First-principles data

At the DFT (PBE) level, Pb$_4$SSe$_2$Te (space group I4/mmm) (remark: doubtful: it includes the strain energy of another functional's geometry) shows an energy of mixing from Pb2SSe and Pb2TeSe in the P4/mmm structure of 7.420 meV/atom.